DFT results

At the r2SCAN+rVV10 level, K₂LiAlAs₂ (Pmmn) shows a formation energy per atom of -0.66 eV atom⁻¹. According to r2SCAN meta-GGA, KPb₂ (P6₃/mmc) has a formation energy per atom of -0.27 eV atom⁻¹. According to HSE06 hybrid DFT, DySbOS₂ (Pmn2₁) (remark: 4f levels left out) has a calculated energy gap of 0.46 eV. At the optB86b-vdW level, Li₃MgCd₂Sb₃ (Imm2) shows a formation energy per atom of -0.44 eV atom⁻¹. At the r2SCAN meta-GGA level, sodium fluoroborate (I4̄2m) shows a calculated minimum direct energy gap of 9.57 eV. As measured, K2Se3 (Cmc21) has a density of 3.31 g/cm³ (directly measured, not X-ray density). At the GGA-PBEsol level, potassium triselenide (Cmc2₁) shows a theoretical density of 3.59 g/cm³. According to PBEsol, harmonic, LuRhSn (P6̄2m) (element: Sn) has a PBEsol frequency of the lowest zone-center optical mode (imaginary given as negative) of 78 1/cm, a highest Γ-point phonon frequency without LO-TO splitting (PBEsol) of 194 1/cm, a PBEsol-calculated frequency of the lowest-lying cell-doubling phonon (negative for an unstable mode) of 12 1/cm, a PBEsol frequency of the most unstable phonon mode (negative, or 0 if no mode is unstable) of 0 1/cm, a highest phonon frequency calculated with PBEsol of 210 1/cm and an average phonon wavenumber in GGA-PBEsol of 120 1/cm. At the r2SCAN meta-GGA level, Cs₂Ge₂O₃ (I2₁3) shows a volume of 22.8 Å³/atom. At the DD-r2SCANH with spin-orbit coupling level, Cs₂BeH₄ (C2/m) shows a calculated energy gap of 6.42 eV. According to GGA-PBEsol, Ti₂GeC MAX phase (P6₃/mmc) has a thermal pressure coefficient at 300 K (PBEsol) of 3.82 MPa/K. At the the learned potential PET-MAD, at its own relaxed structure and not DFT's level, Ba₃PtPb (Pm3̄m) shows a MLIP-relaxed volume of 42.10 Å³/atom, a formation energy from geometry optimization with a machine learning interatomic potential alone of -0.711 eV atom⁻¹ and a MLIP E_hull (MLIP-relaxed structure) of 111 meV per atom. At the r2SCAN+rVV10 level, KZn₂Sb₂ (I4/mmm) shows an E_hull (compound itself excluded from the hull) of 7 meV per atom. According to r2SCAN meta-GGA, LaPd2As2 (I4/mmm) has a theoretical density of 8.48 g/cm³ and a N(EF) of 0.296 per eV per atom. According to HSE06 hybrid DFT, K₂CaSnCl₆ (Fm3̄m) has a calculated energy gap of 4.30 eV. According to r2SCAN, at 300 K with vibrations, K3Lu(BO3)2 (Pnma) has a r2SCAN volume at 300 K including vibrational effects of 14.34 Å³/atom. According to r2SCAN+rVV10, Pt₂InSe₃ (P3̄m1) has a formation energy per atom of -0.51 eV atom⁻¹.